Computed values

Within HSE06, the (010) surface of monoclinic GdO$_{2}$ [#12] (5.8 Å film) is found to have a magnetic moment per atom of 2.3 μB/atom.